## (110) face of bare niobium, ordered monolayer of the amine C12H27N (R-NH2 → RNH2*, R = dodecyl), Γ = 3.72 molecules nm⁻², 2/cell
r²SCAN+rVV10 on rev-vdW-DF2 geometries results
remark: this kind of calculation missed its lab check; such changes were mostly too negative
coating-induced work function change: -2.48 eV

## pristine AlN(10-10), ordered monolayer of the phosphonic acid C10H6F17O3P (R-PO(OH)2 → RPO3H* + H*, R = 1H,1H,2H,2H-perfluorodecyl, H* on a surface anion), Γ = 2.59 molecules nm⁻², 2/cell
r²SCAN+rVV10 on rev-vdW-DF2 geometries results
remark: this kind of calculation missed its lab check; such changes were mostly too negative; protons moved, so the layer isn't quite the equation's product
work function shift relative to the uncoated surface, from the vacuum potential step in the absence of band bending: 2.31 eV

## hydroxylated rutile SnO2(110), with 4.7 terminal OH and 4.7 bridging OH per nm², ordered monolayer of the aminosilane C10H17NSi (O-H* + R-SiMe2(NMe2) → O-SiMe2R* + HNMe2, R = phenyl), Γ = 3.11 molecules nm⁻², 2/cell
r²SCAN+rVV10 on rev-vdW-DF2 geometries results
remark: this kind of calculation missed its lab check; sensitive to the slab's thickness; such changes were mostly too negative
work function shift relative to the uncoated surface, from the vacuum potential step in the absence of band bending: -0.32 eV

## pristine NiAl(110), ordered monolayer of the alkyne C20H38 (R-C≡CH → RCC* + ½ H2, R = octadecyl), Γ = 4.33 molecules nm⁻², 1/cell
r²SCAN+rVV10 on rev-vdW-DF2 geometries results
remark: this kind of calculation missed its lab check; such changes were mostly too negative
coating-induced work function change: -1.50 eV

## bare Rh(111), ordered monolayer of the amine C4H11N (R-NH2 → RNH2*, R = butyl), 4.02 molecules per nm², 1 per cell
rev-vdW-DF2 results
remark: this kind of calculation missed its lab check; such changes were mostly too negative
coating-induced work function change: -2.86 eV

## bare tetragonal SrTiO3(001), SrO-ended, ordered monolayer of the amine C8H19N (R-NH2 → RNH2*, R = octyl), Γ = 4.95 molecules nm⁻², 3/cell
rev-vdW-DF2 results
remark: this kind of calculation missed its lab check; such changes were mostly too negative
work function shift relative to the uncoated surface, from the vacuum potential step in the absence of band bending: -0.54 eV

## bare TiN(100), ordered monolayer of the sulfonic acid C8H18O3S (R-SO3H → RSO3* + ½ H2, R = octyl), 4.48 molecules per nm², 2 per cell
r²SCAN+rVV10 on rev-vdW-DF2 geometries results
remark: this kind of calculation missed its lab check; such changes were mostly too negative
coating-induced work function change: 0.91 eV

## (111) face of bare gold, ordered monolayer of the phosphonic acid C10H6F17O3P (R-PO(OH)2 → RPO3* + H2, R = 1H,1H,2H,2H-perfluorodecyl), Γ = 3.43 molecules nm⁻², 1/cell
optB88-vdW on rev-vdW-DF2 geometries results
remark: this kind of calculation missed its lab check; such changes were mostly too negative; noisy by about 0.05 eV; without the herringbone reconstruction
coating-induced work function change: 1.95 eV